Calculated properties

H-saturated Si(100)-2×1 (two H per dimer, one on each Si), reaction Si-H* + Pt(acac)2 → Si-Pt(acac)* + Hacac (ligand exchange on a hydrogen-ended surface), 1.18 nm² cell by r²SCAN+rVV10 (remark: not checked against measurements; a higher saddle may lie on the way; crowded by its periodic images) -> activation barrier (from the adsorbed state) 1.12 eV, transition-state energy (relative to the separated reactants) 0.36 eV, reverse barrier (from an intermediate) 1.60 eV, overall barrier (largest rise from any state to a later one, desorption included) 1.12 eV
amorphous SiO2 with a surface OH concentration of 4.1 × 10¹⁴ cm⁻², etch step (*O)Si(OH)3 + H2O(g) → *OH + Si(OH)4(g) (H2O breaking the last Si-O back bond, with a neighbouring group of the surface as the proton's relay; once the site has reacted with 1 H2O), at a site where one Si atom starts bonded to O at 1.61, O at 1.62, O at 1.63, O at 1.64 Å, 1.45 nm² cell by ωB97M-V//r²SCAN+rVV10 with a CCSD(T) cluster correction (remark: r2SCAN+rVV10 missed its lab check on barriers; a higher saddle may lie on the way; one patch of a glass that a learned potential made; one site of one small amorphous model; the surface is metastable, as it has a lower form) -> activation barrier (from the adsorbed state) 1.55 eV, overall barrier (largest rise from any state to a later one, desorption included) 1.55 eV